Calculated properties

At the HSE06 on r²SCAN geometries level, GaN (P63mc) with O on 6.25% of the N sites (2.7×10²¹ cm⁻³) (periodic array of neutral dopants, at the undoped r2SCAN lattice, no spin-orbit coupling) (remark: this method missed its lab check) shows a Burstein–Moss shift of the undoped host at the same electron concentration in the rigid-band approximation of 2.235 eV, an optical effective mass m*_opt from rigidly filling the undoped host's conduction band with as many electrons of 0.613 m_e and a bare plasma energy for the same number of electrons in the rigid bands of the undoped host of 2.49 eV.